Computed values

Task: estimate the r2SCAN meta-GGA result for cubic InIrTiMg [F-43m, No. 216].
Answer: electron band mass 1.98 m0